Computed values

Compound & Space group & System & Theory & Remark & Result \\
\hline
Si–O bond scission in SiF3-OSi(OH)3, a molecular model of SiO2, via acidic hydrolysis with H3O⁺ in water & - & plus 6 explicit H2O, etchant conc. 1 M, proceeding associatively & ωB97M-V/C-PCM//B3LYP-D4 & this method missed its lab check; the change with temperature is unreliable; probably too high, as the hydronium must stay beside the bond & log10 of the reaction rate per bond in 1/s from the Eyring equation at 80 °C with 1 M etchant 2.2; log10 of the reaction rate per bond in 1/s from the Eyring equation at 160 °C with 1 M etchant 2.1 \\
clean (110)-oriented GaAs surface & - & surface As atom (bonded to 3 Ga, and to C of the adsorbate; 0.5 Å below the adsorbate-free surface's top heavy atom) beside intact adsorbed hexafluorobutadiene, surface coverage 0.74 nm⁻² & PBEsol ΔSCF on r²SCAN+rVV10 geometries & its lab check passed, but had no case like this; its calibration, in a metal, may not carry over & As 3d5/2 core ionization energy (relative to the vacuum level of the surface with no adsorbate, calibrated using one experimental peak) 46.43 eV \\
NaCl-type MgO supercell (16 f.u.) with 1 Sc and 1 Li substituting for Mg & - & lowest-energy configuration found, zero stress, space group I4/mmm, pseudocubic axes with a ≤ b ≤ c & PBEsol & the same calculation in r2SCAN+rVV10 missed its lab check & frequency of the a-polarised soft phonon 341 cm^-1; soft phonon frequency for polarization along b 341 cm^-1; soft phonon frequency for polarization along c 334 cm^-1; Δε_soft/ε_ion along a 0.14; relative contribution of the soft mode to the lattice dielectric constant along b 0.14; soft-mode fraction of the ionic dielectric tensor component ε_ion,cc 0.28 \\
In-Zn-O in the amorphous phase (In:Zn at. ratio 1:5) & - & O atom (bonded to 4 Zn; 3.59 Å from the defect) at an O vacancy holding one H (charge +1; as H on metal; the missing O was bonded to 1 In and 3 Zn; nearest metals Zn at 2.0 Å, Zn at 2.2 Å, In at 2.6 Å, Zn at 2.7 Å and Zn at 3.2 Å) & r2SCAN & not checked against measurements; a learned potential made the glass; without the cell's charged background, about 0.2 eV higher per unit of positive charge; with the core hole its sign may differ & initial-state O 1s binding energy relative to the average for oxygen in the defect-free film -0.21 eV; O 1s binding energy shift in the initial-state approximation, relative to the same atom without the defect -0.07 eV \\
In2O3 in the amorphous state & - & O atom (bonded to 4 In at 2.09 to 2.38 Å), non-defective cell, melt-quench realization 6 & r²SCAN with semicore states & such values missed their lab check; a learned potential made the glass & nuclear quadrupole coupling constant C_Q of ¹⁷O 2.66 MHz \\
the reaction Cu(dmap)2* → Cu(dmap)* + dmap* on Al-terminated θ-CuAl2(001) precovered with 5.5 C2H5 per nm² & - & 1.83 nm² cell, dmap: 1-dimethylamino-2-propoxide & harmonic transition-state theory on RPBE//rev-vdW-DF2 & the surface itself rearranges; the layer rearranges into a higher form than its reference, and a lower one may exist; an adsorbed state may be short-lived; it may split as it lands; may be too fast, as any rise to the separated fragments isn't counted; the reactant is unbound in this method, so this means little & log10(k1/s⁻¹), forward step, T = 200 °C 6.5; log10(k1/s⁻¹), forward step, T = 300 °C 7.5; log10(k1/s⁻¹), forward step, T = 400 °C 8.2 \\
monoclinic (P21/c) Hf0.5Zr0.5O2 with Al on 3.12% of the cation sites, Gd on 3.12% of the cation sites and compensating vacancies on 1.56% of the O sites & - & stress-free, one quasi-random Hf15Zr15AlGdO63 cell & r²SCAN+rVV10 & not checked against measurements & direction-averaged optical permittivity 4.67 \\
the gas-phase protolysis CrO2Cl2 + CH3CH(CH3)OH → CrO2(CH3CH(CH3)O)Cl + HCl & - & - & transition-state theory with Eckart tunneling on PBE0-D3(BJ)//ωB97X-D3(BJ) & the same calculation in ωB97M-V missed its lab check on rates & log10 k at 100 °C (high-pressure limit, k in cm³ molecule⁻¹ s⁻¹) -21.6; log10 k at 200 °C (high-pressure limit, k in cm³ molecule⁻¹ s⁻¹) -20.3; log10 k at 300 °C (high-pressure limit, k in cm³ molecule⁻¹ s⁻¹) -19.5; log10 k at 400 °C (high-pressure limit, k in cm³ molecule⁻¹ s⁻¹) -18.8 \\
amorphous In-Zn oxide (In:Zn = 1:3) & - & In atom (bonded to 6 O at 2.05 to 2.47 Å), defect-free, quenched sample 5 & LAK on r²SCAN geometries & such values missed their lab check, which had only other elements; a learned potential made the glass & ¹¹⁵In C_Q -347 MHz \\
aqueous cleavage of the Sn-O bond of Sn(OH)3-OIn(OH)2(H2O) (a cluster model of an oxide of In, Ga, Zn or Sn, such as IGZO or ITO) by water & - & 3 extra explicit H2O, pure water, hydrolysis reaction & LC-ωPBE-D3(BJ)/SMD//B3LYP-D4 & this method missed its lab check; the metal has fewer neighbors than in many solids, so may react far more easily than its film; the metal may hold too few waters; ωB97M-V's barriers on metals are below measured ones; forms with a further bridge, which can be much lower, were left out & activation free energy at 25 °C (largest rise from the reactants or any earlier minimum) 46.5 kJ mol⁻¹; log10 k (Eyring, per bond, k in s⁻¹, 25 °C, pure water) 4.6 \\
diamond-structure Ge (Fd-3m) in which V replaces 1.56% of the atoms (N_V = 6.8×10²⁰ cm⁻³) & - & periodic neutral impurities, r2SCAN lattice of the undoped host, spin-orbit coupling neglected, conduction band minimum taken at the L point & TASK on r²SCAN geometries & the same calculation in HSE06 missed its lab check & shift of the absorption edge to higher energy in the dopant-free host with the same number of holes in jellium 0.668 eV; optical effective mass m*_opt of the dopant-free host with as many holes and a uniform neutralizing background 0.268 m₀; unscreened plasma energy of the pristine host with as many holes and a uniform compensating background charge 1.87 eV \\
2H-molybdenum disulphide & - & Cl–C complex (ClS–CS), 2H polytype, at the measured lattice, charge 0, C3v symmetry, atom: the defect's C, with 3 Mo as neighbours & r2SCAN & - & highest single-atom vibrational wavenumber with all other atoms frozen 596 cm^-1; second-highest vibrational wavenumber from the single-atom partial Hessian (all other atoms frozen) 590 cm^-1; ν̃_E (softest axis, all other atoms fixed) 568 cm^-1 \\
In-Zn-O in the amorphous phase (In:Zn at. ratio 2:1) & - & In atom (bonded to 6 O; to 5 O without the defect; 3.71 Å from the defect) at an O vacancy holding one H (charge -1; as H on metal; the missing O was bonded to 3 In; nearest metals In at 1.7 Å, In at 1.9 Å, In at 2.2 Å, In at 3.3 Å and In at 3.7 Å) & LAK on r²SCAN geometries & such values missed their lab check, which had only other elements; a learned potential made the glass; it may ionize in a larger cell; metals trap two of the electrons, and in HSE06 such forms are almost never as stable as charge +1 & ¹¹⁵In C_Q -270 MHz \\
gaseous TiClBr2 & - & name: dibromochlorotitanium & binary-encounter-Bethe (BEB) theory on G0W0 levels//ωB97X-D3(BJ) & not checked against measurements & total ionisation cross section σ_ion for 10 eV electrons 0.0139 Å²; total ionisation cross section σ_ion for 12 eV electrons 0.373 Å²; total ionisation cross section σ_ion for 15 eV electrons 2.94 Å²; total ionisation cross section σ_ion for 20 eV electrons 6.87 Å²; total ionisation cross section σ_ion for 30 eV electrons 11.5 Å²; total ionisation cross section σ_ion for 50 eV electrons 14.8 Å² \\
bare Co(0001) & - & surface Co atom (bonded to 9 Co, and to Cl and Ti of the adsorbate; 0.2 Å above the adsorbate-free surface's top heavy atom) beside the adsorbed product of the step TiCl4 → TiCl3* + Cl*, coverage 1.19 per nm² & RPBE ΔSCF on r²SCAN+rVV10 geometries & its lab check passed, but had no case like this; the product may have lower forms; about the mean of a spin-split line & Co 2p3/2 binding energy shift relative to the substrate peak -0.19 eV \\
Ga-Zn-O in the amorphous phase (Ga:Zn at. ratio 2:1) & - & Ga atom (bonded to 4 O; 3.61 Å from the defect) at an O vacancy with one H 3.4 Å away (charge +1; as H on metal; the missing O was bonded to 2 Ga and 1 Zn; the metals nearest to the vacant site are Ga at 1.7 Å, Ga at 2.0 Å, Zn at 2.1 Å, Ga at 3.3 Å and Zn at 3.4 Å) & r2SCAN & such values missed their lab check; a learned potential made the glass; the sign means little, as η is near 1 & C_Q (e²qQ/h) of ⁷¹Ga 9.5 MHz; ηQ 0.93 \\
monolayer H-WTe2 on a polar CuInP2S6 monolayer & - & √3×√3 on 1×1 cells, rotated by 30°, the polar layer strained to fit, as the polar layer's dipole switches from away from H-WTe2 to toward it & HSE06 on r²SCAN+rVV10 geometries & not checked against measurements & change in the valence band offset (H-WTe2's edge minus the polar layer's) -0.588 eV; change in the conduction band offset (H-WTe2's edge minus the polar layer's) -0.652 eV; change in the mean electrostatic potential at H-WTe2's atoms relative to the polar layer's 0.600 V \\
bare (0001) β-Si3N4 & - & surface Si atom (bonded to 3 N, and to C of the adsorbate; 0.2 Å below the adsorbate-free surface's top heavy atom) beside intact adsorbed AlEt3, surface coverage 0.67 nm⁻² & r²SCAN+rVV10 & the surface is metastable, as it has a lower form; at best metastable, as a reacted form is lower & shortest Si-N bond distance 1.63 angstrom; longest Si–N bond length 1.82 angstrom; Si–C bond length to the adsorbate 1.90 angstrom \\
gaseous GaCl2(PH3) & - & name: dichloro(phosphine)gallium & binary-encounter-Bethe (BEB) theory on G0W0 levels//ωB97X-D3(BJ) & not checked against measurements & total ionisation cross section σ_ion for 10 eV electrons 0.257 Å²; total ionisation cross section σ_ion for 12 eV electrons 0.920 Å²; total ionisation cross section σ_ion for 15 eV electrons 3.12 Å²; total ionisation cross section σ_ion for 20 eV electrons 6.88 Å²; total ionisation cross section σ_ion for 30 eV electrons 11.5 Å²; total ionisation cross section σ_ion for 50 eV electrons 14.8 Å² \\
reaction Co(EtCp)2* → Co(EtCp)* + (EtCp)* on Si-terminated CoSi2(111) precovered with 16.1 Si per nm² & - & simulation cell of 1.49 nm² in the surface plane & rev-vdW-DF2 & this method missed its lab check on clean surfaces' barriers; DFT didn't follow the whole path; it binds differently on the clean surface; the clean surface's value is doubtful & ΔEa,app (covered − clean), with gas-phase reference states -0.16 eV \\
antiparallel bilayer of GaSe-type InTe in AbbA AccA stacking & - & stacking sequence read from the bottom up, capital letters denote anions & LDA & not checked against measurements & energy relative to AbbA BaaB stacking 97.13 meV per unit cell; van der Waals gap (distance between facing atomic planes) 4.045 angstrom \\
adsorbate-free monoclinic ZrO2(-111) surface & - & ordered monolayer of the alcohol C4H10O (R-OH → RO* + H*, R = butyl, H* on a surface anion), 2-molecule cell, 4.51 molecules/nm² & r²SCAN+rVV10 on rev-vdW-DF2 geometries & not checked against measurements; protons moved, so the layer isn't quite the equation's product & SAM formation energy per molecule vs the unfunctionalized surface and gas-phase precursor (negative if exothermic) -1.67 eV \\
a-InGaZnO (In:Ga:Zn = 1:1:2) & - & Ga atom (bonded to 4 O at 1.82 to 1.90 Å), non-defective cell, melt-quench realization 7 & r²SCAN with semicore states & such values missed their lab check; a learned potential made the glass; the sign means little, as η is near 1 & C_Q (e²qQ/h) of ⁷¹Ga -11.6 MHz \\
hafnium disilicide & No. 63 & (100) facet, C49 structure, axes c < a < b, 16.5 Å slab relaxed in the 1×1 cell, cut through an atomic plane whose atoms are split between the two faces, 1 Hf + 1 Si per cell outermost on one face and 1 Hf + 3 Si per cell on the other, face with 1 Hf + 1 Si per cell outermost, Si atom 0.68 Å below the outermost atom & r2SCAN & r2SCAN probably overstates the clean faces' magnetism & vertical shift from the bulk lattice site (positive towards the vacuum) 1.16 angstrom; in-plane displacement from the bulk position 2.30 angstrom; q_Bader -0.10 e; d_min(Si-Si) 2.387 angstrom; atomic moment μat 0.00 Bohr magnetons \\
isolated slab with 6 metal-atom layers built from bulk ferroelectric Pca21 HfO2 in the (111) orientation & - & polarization along c, 1×2 surface cell, positive and negative polar surfaces bearing 2 OH⁻ and 2 H⁺ respectively, Y-doped (2 on Hf sites, with 1 O vacancy, per 90 Å² cell), dopants in the surface cation layer on the positive side & r²SCAN+rVV10 & not checked against measurements; sensitive to the arrangement of H & vacuum-level step change ΔΔE_vac (doped minus undoped, positive minus negative side of the polarisation) -0.01 eV \\
a-InGaZnO (In:Ga:Zn = 1:4:1) & - & O atom (bonded to 2 Ga and 1 Zn; 3.23 Å from the defect) at interstitial H (charge +1; as a hydroxyl; nearest metals Zn at 2.5 Å, Ga at 2.5 Å, Ga at 2.6 Å, Zn at 2.6 Å and Ga at 2.7 Å) & HSE06 on r²SCAN geometries & such values missed their lab check; a learned potential made the glass & nuclear quadrupole coupling constant C_Q of ¹⁷O -3.76 MHz \\
wurtzite zinc(II) oxide & - & P replacing O (PO), spin magnetic moments of 1 and 0 μB in charge states +6 and +5, respectively & DD-r²SCAN + one-dimensional multiphonon theory with HSE06 coupling & it has rearranged away from the named sites; the same atoms are lower as another defect; an unsure charge correction; from an extrapolated curve; other routes probably dominate; such values missed their lab check badly, and real capture can be far faster & direct multiphonon electron capture cross-section at 300 K, charge state +6 2.2e-24 cm² \\
gas-phase reaction W(OH)3F3 + H2O → W(OH)4F2 + HF & - & - & PW6B95-D3(BJ)//ωB97X-D3(BJ) & the same calculation in ωB97M-V missed its lab check on transition metals' reaction enthalpies & reaction enthalpy ΔHr (298 K) 31.3 kJ mol⁻¹ \\
the reaction Ni(CH2CHCH2)(Cp)* → Ni(CH2CHCH)(Cp)* + H* on Ni/Si-terminated NiSi(111) precovered with 5.2 Cl per nm² & - & 1.16 nm² cell & rev-vdW-DF2 & the layer rearranges into a higher form than its reference, and a lower one may exist; the search may have missed a lower arrangement of the layer; the barrier may be too low, as DFT didn't follow the whole path & dTS(C-H), breaking bond 1.55 angstrom; modulus of the imaginary harmonic frequency of the transition structure on a rigid slab 745 cm^-1; Bader charge on the adsorbate in the transition state (net) -0.11 e; zero-point energy correction to the forward activation energy -0.15 eV \\
boron nitride & No. 216 & Mn replacing B (MnB), charge 0, spin 2, about D2d symmetry, nucleus: N with 3 B at 1.50 to 1.54 Å and 1 Mn at 1.81 Å, 1.81 Å from the atom with the most spin, mean of 4 alike & r²SCAN on HSE06 geometries & the ground state is unsure & CQ(¹⁴N) -1.63 MHz; Voronoi spin population of the atom 0.069 electrons \\
wurtzite gallium(III) nitride & No. 186 & F–vacancy complex (F_{i}–V_{Ga}), spin magnetic moments of 0 and 1 μB in charge states -2 and -3, respectively & DD-r²SCAN & a lower electronic state was found; one charge is never the lowest (negative U); such values missed their lab check & Franck–Condon shift dFC in charge state -2, from the geometry of charge state -3 2.34 eV \\
clean AlSb (110) & - & reaction Zn(CH3)2(g) → ZnCH3* + CH3* (dissociative adsorption; ZnCH3 goes to the Sb atom and CH3 to the Al atom) at two bonded surface atoms (bare Al and bare Sb), 1.61 nm² slab cell & ωB97M-V//r²SCAN+rVV10 & not checked against measurements & E_ads before reaction (negative = bound) -1.04 eV; reaction energy from separated reactants to product -1.62 eV \\